Relaxed structures from a DFT study of In(EtCp) adsorbed on bare Cu(111)

They can include metastable forms and reference structures, such as a clean host or a free molecule. Learned potentials proposed many of the starting structures, and made any amorphous part.

A slab (C7Cu64H9In), relaxed in r2SCAN+rVV10 with the first 32 atoms held:
81
Lattice="10.07 0 0 -5.035 8.7209 0 0 0 27" pbc="T T F"
Cu 0 1.454 5
Cu 2.518 1.454 5
Cu 5.035 1.454 5
Cu 7.553 1.454 5
Cu -1.259 3.634 5
Cu 1.259 3.634 5
Cu 3.776 3.634 5
Cu 6.294 3.634 5
Cu -2.518 5.814 5
Cu 0 5.814 5
Cu 2.518 5.814 5
Cu 5.035 5.814 5
Cu -3.776 7.994 5
Cu -1.259 7.994 5
Cu 1.259 7.994 5
Cu 3.776 7.994 5
Cu 1.259 0.727 7.056
Cu 3.776 0.727 7.056
Cu 6.294 0.727 7.056
Cu 8.811 0.727 7.056
Cu 0 2.907 7.056
Cu 2.518 2.907 7.056
Cu 5.035 2.907 7.056
Cu 7.553 2.907 7.056
Cu -1.259 5.087 7.056
Cu 1.259 5.087 7.056
Cu 3.776 5.087 7.056
Cu 6.294 5.087 7.056
Cu -2.518 7.267 7.056
Cu 0 7.267 7.056
Cu 2.518 7.267 7.056
Cu 5.035 7.267 7.056
Cu 2.478 0.023 9.104
Cu 5 0.021 9.101
Cu 7.521 0.019 9.101
Cu 10.035 0.017 9.071
Cu 1.224 2.198 9.099
Cu 3.74 2.202 9.102
Cu 6.257 2.2 9.103
Cu 8.775 2.197 9.099
Cu -0.034 4.381 9.102
Cu 2.483 4.381 9.1
Cu 4.997 4.381 9.102
Cu 7.516 4.38 9.102
Cu -1.295 6.561 9.104
Cu 1.224 6.561 9.103
Cu 3.744 6.563 9.105
Cu 6.252 6.561 9.103
Cu -0.041 1.502 11.11
Cu 2.477 1.482 11.145
Cu 4.989 1.479 11.136
Cu 7.505 1.479 11.14
Cu -1.302 3.666 11.134
Cu 1.219 3.666 11.136
Cu 3.731 3.658 11.141
Cu 6.248 3.659 11.135
Cu -2.557 5.834 11.139
Cu -0.044 5.84 11.139
Cu 2.468 5.832 11.142
Cu 4.989 5.833 11.149
Cu -3.798 8.005 11.128
Cu -1.296 8.018 11.14
Cu 1.208 8.018 11.14
Cu 3.709 8.003 11.13
In 10.018 0.012 13.28
H -0.958 3.553 13.605
H 6.934 2.312 13.922
H 6.794 4.028 14.285
C 7.263 3.097 14.611
C -1.293 3.23 14.606
H 1.566 2.567 14.666
C 0.851 1.816 14.975
C -0.559 1.982 14.983
H -0.986 4.039 15.279
C 1.166 0.506 15.406
C 8.945 0.751 15.408
H 2.156 0.089 15.517
H 7.893 0.546 15.537
H 6.884 2.853 15.606
C 4.974 8.55 15.675
H 4.866 7.554 16.079

A slab (C7Cu64H9In), relaxed in r2SCAN+rVV10 with the first 32 atoms held:
81
Lattice="10.07 0 0 -5.035 8.7209 0 0 0 27" pbc="T T F"
Cu 0 1.454 5
Cu 2.518 1.454 5
Cu 5.035 1.454 5
Cu 7.553 1.454 5
Cu -1.259 3.634 5
Cu 1.259 3.634 5
Cu 3.776 3.634 5
Cu 6.294 3.634 5
Cu -2.518 5.814 5
Cu 0 5.814 5
Cu 2.518 5.814 5
Cu 5.035 5.814 5
Cu -3.776 7.994 5
Cu -1.259 7.994 5
Cu 1.259 7.994 5
Cu 3.776 7.994 5
Cu 1.259 0.727 7.056
Cu 3.776 0.727 7.056
Cu 6.294 0.727 7.056
Cu 8.811 0.727 7.056
Cu 0 2.907 7.056
Cu 2.518 2.907 7.056
Cu 5.035 2.907 7.056
Cu 7.553 2.907 7.056
Cu -1.259 5.087 7.056
Cu 1.259 5.087 7.056
Cu 3.776 5.087 7.056
Cu 6.294 5.087 7.056
Cu -2.518 7.267 7.056
Cu 0 7.267 7.056
Cu 2.518 7.267 7.056
Cu 5.035 7.267 7.056
Cu 2.477 0.026 9.105
Cu 4.999 0.022 9.101
Cu 7.52 0.023 9.102
Cu 10.034 0.023 9.072
Cu 1.222 2.199 9.103
Cu 3.739 2.202 9.103
Cu 6.258 2.2 9.103
Cu 8.776 2.198 9.101
Cu -0.036 4.381 9.103
Cu 2.482 4.382 9.1
Cu 4.997 4.38 9.099
Cu 7.516 4.381 9.101
Cu -1.295 6.563 9.103
Cu 1.223 6.562 9.102
Cu 3.741 6.564 9.1
Cu 6.253 6.564 9.103
Cu -0.043 1.514 11.125
Cu 2.476 1.485 11.147
Cu 4.989 1.481 11.138
Cu 7.504 1.482 11.148
Cu -1.306 3.669 11.138
Cu 1.217 3.671 11.142
Cu 3.73 3.66 11.139
Cu 6.247 3.657 11.131
Cu -2.559 5.838 11.135
Cu -0.045 5.843 11.14
Cu 2.466 5.836 11.139
Cu 4.986 5.833 11.136
Cu -3.804 8.009 11.128
Cu -1.298 8.021 11.139
Cu 1.207 8.02 11.139
Cu 3.71 8.005 11.121
In -0.054 0.097 13.281
H 4.858 5.227 13.647
H -2.756 5.76 13.896
H 6.943 4.081 14.275
C 6.783 5.111 14.602
C 5.299 5.439 14.636
H 2.769 6.92 14.792
C 4.984 6.85 15.02
C 3.686 7.427 15.055
H 4.782 4.761 15.324
C -4.165 7.862 15.397
C 8.829 0.057 15.47
H -3.094 7.747 15.479
H 8.013 0.751 15.607
H -2.826 5.234 15.585
C 0.141 0.339 15.68
H 0.556 1.267 16.045
